Computed values

- chalcopyrite BeSnAs₂: a thermal average over PBEsol's bands (fitted to HSE06's, with spin-orbit coupling) electron conductivity effective mass (HSE06) 0.330 mₑ, hole conductivity effective mass (HSE06 bands) 0.353 mₑ
- Ag2Cu2TiS4 (space group I-42m): a thermal average over PBEsol's bands (fitted to HSE06's, with spin-orbit coupling) electron conductivity effective mass (HSE06) 1.187 mₑ, hole conductivity effective mass (HSE06 bands) 1.230 mₑ
- ordered ZnTe₀.₅Se₀.₅ (space group No. 115): a thermal average over PBEsol's bands (fitted to HSE06's, with spin-orbit coupling) electron conductivity effective mass (HSE06) 0.150 mₑ
- sodium zinc phosphide (NaZnP) (space group No. 129): a thermal average over PBEsol's bands (fitted to HSE06's) electron conductivity effective mass (HSE06) 0.286 mₑ